1. low-density a-InGaZnO$_4$ model with ρ = 5.24 g·cm⁻³, Ga atom (neighbours O at 1.79, 1.82 and 1.85 Å; H at 1.84 Å; nearest metal Ga at 3.29 Å; 1.83 Å from the defect) at an O vacancy holding one H (charge 0; as H on metal; the missing O was bonded to 2 Ga and 1 Zn; nearest metals Ga at 1.8 Å, Ga at 1.8 Å, In at 3.0 Å, Zn at 3.1 Å and Zn at 4.0 Å): LAK on r2SCAN geometries (remark: a learned potential made the glass; this form is never the stable one in HSE06) s-projected atomic spin population (PAW sphere) 0.000 electrons, α minus β p-electron population in the atom's PAW sphere 0.006 electrons, net spin of d character in the atom's projector augmented-wave sphere 0.000 electrons